Calculations on P on the S site (P_{S}) (2-fold site) in PdGeS2Se (space group C2/m) (1 in 12) with r2SCAN+rVV10 yield a unit cell dimension a of 14.24 Å, a b lattice parameter of 3.516 Å, a lattice parameter c of 9.323 Å, an avg. dopant–NN distance (2 neighbors) of 2.318 Å and a per-atom volume change ΔV/V0 of -0.256 %.
With r2SCAN, we obtain for In on the Ga site (In_{Ga}) in SrAu2ZnGa (space group I-4m2) (1 in 5) a unit cell dimension a of 4.385 Å, a lattice parameter c of 11.38 Å, an avg. dopant–NN distance (4 neighbors) of 2.751 Å and a per-atom volume change ΔV/V0 of 1.479 %.
With r2SCAN, we obtain for ordered Si3.5Ge1.5C2 (space group R3) a unit cell dimension a of 9.053 Å and a lattice parameter c of 8.429 Å.
Calculations on Rb substituting for Ba (6-fold site) in Ba3Mg2As4 (space group C2/m) (1 in 12) with r2SCAN yield a unit cell dimension a of 17.34 Å, a b lattice parameter of 4.534 Å, a lattice parameter c of 7.401 Å, an avg. dopant–NN distance (6 neighbors) of 3.397 Å and a per-atom volume change ΔV/V0 of 0.255 %.
Calculations on Cd on the Al site (Cd_{Al}) in CrAlF6 (space group R-3) (1 in 4) with r2SCAN yield a unit cell dimension a of 4.911 Å, a lattice parameter c of 13.27 Å, an avg. dopant–NN distance (6 neighbors) of 2.146 Å and a per-atom volume change ΔV/V0 of 3.057 %.
Calculations on Ga on the Ta site (Ga_{Ta}) in B1 TaC (1 in 27) with r2SCAN yield a unit cell dimension a of 4.460 Å, an avg. dopant–NN distance (6 neighbors) of 2.211 Å and a per-atom volume change ΔV/V0 of -0.125 %.
With r2SCAN, we obtain for TiNbWO8 (space group Amm2) a unit cell dimension a of 3.830 Å, a b lattice parameter of 6.612 Å and a lattice parameter c of 10.15 Å.
With r2SCAN, we obtain for RuCo2Al3 (space group P4/mmm) a unit cell dimension a of 2.887 Å and a lattice parameter c of 8.638 Å.
Calculations on ThIrSi3 (space group I4mm) with r2SCAN yield a unit cell dimension a of 4.268 Å and a lattice parameter c of 9.719 Å.
Calculations on N on the C site (N_{C}) in Zr3AlC2 MAX phase (space group P63/mmc) (1 in 16) with r2SCAN yield a unit cell dimension a of 3.331 Å, a lattice parameter c of 19.89 Å, an avg. dopant–NN distance (6 neighbors) of 2.314 Å and a per-atom volume change ΔV/V0 of -0.476 %.
With r2SCAN, we obtain for Cd on the Al site (Cd_{Al}) in YPd2Al (space group P63/mmc) (1 in 8) a unit cell dimension a of 4.375 Å, a lattice parameter c of 9.112 Å, an avg. dopant–NN distance (6 neighbors) of 2.723 Å and a per-atom volume change ΔV/V0 of 0.853 %.
Calculations on CaAg5 (space group F-43m) with r2SCAN yield a unit cell dimension a of 7.823 Å.